| crystal | space group | system | theory | remark | formation energy [eV/atom] | experimental value |
|---|---|---|---|---|---|---|
| Co21B6Sn2 | Fm-3m | - | GGA-PBEsol | - | -0.22 | - |
| Ta2LiNaO6 | R3 | R3 configuration, 23% heteroatomic pairs | r²SCAN | - | -2.70 | - |
| B1 indium(III) arsenide | - | - | r²SCAN | - | -0.16 | InAs (F-43m): formation enthalpy -58.6 kJ/mol (298 K) |
| TaPtS2Te2 | P3m1 | - | MACE-MPA-0 (machine-learned potential) | doubtful: it includes the strain energy of another functional's geometry | -0.46 | - |